TPSS gives Pb<sub>6</sub>S<sub>2</sub>TeSe<sub>3</sub> (Amm2, orthorhombic) a calculated band gap of 0.47 eV. rSCAN gives Ga<sub>7</sub>N<sub>3</sub>Sb<sub>4</sub> (R3, rhombohedral) a calculated band gap of 0.18 eV. r²SCAN0+SOC predicts that Zn<sub>3</sub>STe<sub>2</sub> (C222, orthorhombic) has a calculated band gap of 1.87 eV. r²SCAN predicts that ScHf<sub>3</sub>Nb<sub>2</sub> (P-62m, hexagonal) (on the lattice of ScHf3Zr2) has a calculated band gap of 0.00 eV. PBEsol gives Y<sub>2</sub>PdGe (Amm2, orthorhombic) a calculated band gap of 0.00 eV. HISS gives WCo<sub>2</sub>GeSi<sub>2</sub> (P4mm, tetragonal) a calculated band gap of 0.00 eV. DD-r²SCANH predicts that SnSiS<sub>2</sub>Te<sub>2</sub> (P2<sub>1</sub>, monoclinic) has a calculated band gap of 2.48 eV. r²SCAN predicts that Y<sub>2</sub>SSe<sub>2</sub> (R-3m, rhombohedral) has a calculated band gap of 2.09 eV. PBEsol predicts that Cs<sub>2</sub>PoCl<sub>6</sub> (Fm-3m, cubic) has a calculated band gap of 3.20 eV. HSE06 predicts that InGaAl2Sb4 (Cm, no. 8) has a calculated band gap of 1.08 eV. r²SCAN predicts that Ba2O8IBr3 (C2) has a calculated band gap of 1.86 eV. HSE06 predicts that sodium hydrosulfide (I4/m, tetragonal) (+2.4% biaxial strain in the (001) plane) has a calculated band gap of 3.82 eV. BEEF-vdW predicts that ZrS<sub>2</sub>Br<sub>2</sub> (C2/m, monoclinic) (+1% biaxial strain in the (001) plane) has a calculated band gap of 1.52 eV. PBEsol gives HfZrNiSi3 (hafnium zirconium nickel silicide) (Amm2) (with the lattice vectors of HfTiNiSi3) a calculated band gap of 0.00 eV. DD-r²SCANH+SOC gives SrPbF6 (R-3) (+2.25% shear strain between [1-100] and [11-20]) a calculated band gap of 9.91 eV. GLLB-SC gives wurtzite zinc selenide (P6<sub>3</sub>mc, hexagonal) (+3% uniaxial strain along [1-100], other dimensions held) a calculated band gap of 2.13 eV. Experimentally, unstrained ZnSe (wurtzite, P63mc) has a band gap of 2.8 eV (300 K, direct). HISS predicts that ZrRuCo2C (P4/mmm) has a calculated band gap of 0.00 eV. HSE06 gives Sc<sub>2</sub>H<sub>2</sub>O<sub>2</sub>SeS (Pm, monoclinic) a calculated band gap of 2.73 eV. HSE06 predicts that ZrMoN (P4/nmm, tetragonal) (+1% uniaxial strain along [110]) has a calculated band gap of 0.00 eV. r²SCAN predicts that In<sub>3</sub>Al<sub>2</sub>NSb<sub>4</sub> (R3m, rhombohedral) has a calculated band gap of 0.00 eV. PBEsol+DMFT gives Y<sub>2</sub>Rh<sub>6</sub>BC (Fm-3m, cubic) a calculated band gap of 0.00 eV. HSE06 predicts that MgNiTh<sub>2</sub>N<sub>4</sub> (Pmm2, orthorhombic) (remark: doubtful) has a calculated band gap of 0.87 eV. HISS+SOC gives Ti2CuB2 (Cmmm) a calculated band gap of 0.00 eV. HISS predicts that V<sub>2</sub>Pd<sub>8</sub>NiRu (C2/m, monoclinic) (+0.8% uniaxial strain along [010]) has a calculated band gap of 0.00 eV.